Crystal & Symmetry & Case & Theory & Remark & Result \\
\hline
Ga1 Sc2 Sn3 & I4_1/amd, #141 & (001) surface, 15.1 Å thick film & HISS & - & electronic DOS in a window of about ±0.2 eV centered on the Fermi energy 0.397 states/eV per atom \\
In1 Pd4 Sb3 & Imm2, #44 & (010) surface, 5.6 Å thick film & r²SCAN+SOC & doubtful & electronic DOS in a window of about ±0.2 eV centered on the Fermi energy 0.851 states/eV per atom \\
Br6 K2 V1 & C2/m, #12 & (001) surface, 17.8 Å thick film & PBEsol & - & electronic DOS in a window of about ±0.2 eV centered on the Fermi energy 0.704 states/eV per atom; degree of spin polarisation around EF 100 %; maximum spin magnetic moment on a single atom 1.071 μ_B \\
Ta2Ni3Al & P63/mmc & (10-10) surface, 8.4 Å film & r2SCAN & - & electronic DOS in a window of about ±0.2 eV centered on the Fermi energy 1.244 states/eV per atom \\
VMo3 & Immm & (010) surface, 10.9 Å film & r2SCAN & - & electronic DOS in a window of about ±0.2 eV centered on the Fermi energy 0.763 states/eV per atom \\
Pd2Ni3 & R-3m & (10-11) surface, 9.0 Å film & r²SCAN+rVV10 & - & electronic DOS in a window of about ±0.2 eV centered on the Fermi energy 0.958 states/eV per atom; degree of spin polarisation around EF -61.12 %; maximum spin magnetic moment on a single atom 0.955 μ_B \\
Hf2Cu2Ga & P4/mbm & (100) surface, 13.0 Å film & HISS & - & electronic DOS in a window of about ±0.2 eV centered on the Fermi energy 0.417 states/eV per atom \\
Co2 Si1 Ti1 & Fm-3m, #225 & - & PBEsol+SOC & - & electronic DOS in a window of about ±0.2 eV centered on the Fermi energy 0.469 states/eV per atom; maximum spin magnetic moment on a single atom 0.975 μ_B; maximum absolute local orbital moment 0.026 μ_B \\
La1 Mg1 Ru1 & P-62m, #189 & - & PBEsol & - & electronic DOS in a window of about ±0.2 eV centered on the Fermi energy 0.622 states/eV per atom; isotropic shear modulus μ (Hill approximation) 22.15 GPa; E_Hill 60.64 GPa; elastic modulus C11 90.52 GPa; elastic modulus C12 69.19 GPa; elastic modulus C13 65.17 GPa \\
Mg2 Si1 & P4/nmm, #129 & - & BLYP & - & electronic DOS in a window of about ±0.2 eV centered on the Fermi energy 0.272 states/eV per atom \\
Ag5 Cu1 & Cm, #8 & (010) surface, 7.1 Å thick film & r2SCAN & doubtful & electronic DOS in a window of about ±0.2 eV centered on the Fermi energy 0.275 states/eV per atom \\
Al1 Co3 & P-6m2, #187 & - & MS-PBEl & - & electronic DOS in a window of about ±0.2 eV centered on the Fermi energy 0.676 states/eV per atom; average Fermi velocity 3.257 10⁵ m/s; degree of spin polarisation around EF -45.61 %; maximum spin magnetic moment on a single atom 1.829 μ_B \\
Al5 Co2 Ni2 Ru1 & Cm, #8 & (11-20) surface, 8.1 Å thick film & HSE06 & - & electronic DOS in a window of about ±0.2 eV centered on the Fermi energy 0.204 states/eV per atom; degree of spin polarisation around EF 4.23 %; maximum spin magnetic moment on a single atom 1.687 μ_B \\
As2 Eu1 Ru2 & - & (101) film, ca. 8 Å thick & r2SCAN & - & electronic DOS in a window of about ±0.2 eV centered on the Fermi energy 1.024 states/eV per atom; degree of spin polarisation around EF 41.05 %; maximum spin magnetic moment on a single atom 6.483 μ_B \\
Ga2 Ni1 Y1 & Cmcm, #63 & (001) surface, 9.9 Å thick film & SOGGA & - & electronic DOS in a window of about ±0.2 eV centered on the Fermi energy 0.761 states/eV per atom \\
Ba3 Ge4 Zn2 & C2/m, #12 & (110) surface, 8.2 Å thick film & HSE06 & - & electronic DOS in a window of about ±0.2 eV centered on the Fermi energy 0.400 states/eV per atom \\
Hf3Zr2Mn & Cmmm & (100) surface, 9.7 Å film & r2SCAN & - & electronic DOS in a window of about ±0.2 eV centered on the Fermi energy 1.198 states/eV per atom \\
Cu1 P1 Y1 & - & (11-20) film, roughly 8 angstroms thick, using the ordered phase's crystallographic axes, outermost copper atoms replaced by gold & TASK & - & electronic DOS in a window of about ±0.2 eV centered on the Fermi energy 0.390 states/eV per atom \\
Ge1 Ir2 La1 Si1 & I4mm, #107 & (100) surface, 8.3 Å thick film & vdW-DF3-opt2 & - & electronic DOS in a window of about ±0.2 eV centered on the Fermi energy 0.463 states/eV per atom \\
Ba3 Rh1 & Cmcm, #63 & (110) surface, 12.2 Å thick film & SOGGA & - & electronic DOS in a window of about ±0.2 eV centered on the Fermi energy 0.976 states/eV per atom \\
Sc5Co4Sn & P4/mmm & - & N12 & - & electronic DOS in a window of about ±0.2 eV centered on the Fermi energy 0.551 states/eV per atom \\
Au1 La2 Rh2 & Cmmm, #65 & (110) surface, 11.4 Å thick film & PBEsol & - & electronic DOS in a window of about ±0.2 eV centered on the Fermi energy 0.589 states/eV per atom \\
Hf2 In1 Rh2 & P4/mbm, #127 & (100) surface, 3.8 Å thick film & HSE06 & doubtful & electronic DOS in a window of about ±0.2 eV centered on the Fermi energy 0.550 states/eV per atom \\
Ga1 Ir2 Ti1 & I4/mmm, #139 & (100) surface, 6.1 Å thick film & PBEsol & - & electronic DOS in a window of about ±0.2 eV centered on the Fermi energy 0.910 states/eV per atom \\
TaCuZn2 & P4/mmm & - & PBEsol & - & electronic DOS in a window of about ±0.2 eV centered on the Fermi energy 0.371 states/eV per atom; average Fermi velocity 6.628 10⁵ m/s; isotropic shear modulus μ (Hill approximation) 68.57 GPa; E_Hill 179.2 GPa; elastic modulus C11 253.3 GPa; elastic modulus C12 100.3 GPa \\
Al4 Ge2 Rh1 Y2 & I4/mmm, #139 & (101) surface, 8.1 Å thick film & HSE06 & - & electronic DOS in a window of about ±0.2 eV centered on the Fermi energy 0.497 states/eV per atom \\
O6 Re1 W1 & Amm2, #38 & sheet, 1-layer slab & LDA & - & electronic DOS in a window of about ±0.2 eV centered on the Fermi energy 0.370 states/eV per atom \\
B2 C1 Rh2 Y1 & I4/mmm, #139 & - & PBEsol & - & electronic DOS in a window of about ±0.2 eV centered on the Fermi energy 0.339 states/eV per atom \\
Al7 Ca3 Mg2 & C2/m, #12 & (100) surface, 4.6 Å thick film & HSE03 & doubtful & electronic DOS in a window of about ±0.2 eV centered on the Fermi energy 0.455 states/eV per atom \\
Al2 Fe1 Mn1 & I-4m2, #119 & (100) surface, 3.6 Å thick film & HSE06 & - & electronic DOS in a window of about ±0.2 eV centered on the Fermi energy 0.302 states/eV per atom; degree of spin polarisation around EF -8.34 %; maximum spin magnetic moment on a single atom 3.795 μ_B \\
Rh4PdAl5 & P4/mmm & (110) surface, 4.2 Å film & r2SCAN & - & electronic DOS in a window of about ±0.2 eV centered on the Fermi energy 0.581 states/eV per atom \\
Al2 Cu1 Ni1 & Fm-3m, #225 & (110) surface, 4.1 Å thick film & HISS & doubtful & electronic DOS in a window of about ±0.2 eV centered on the Fermi energy 0.207 states/eV per atom \\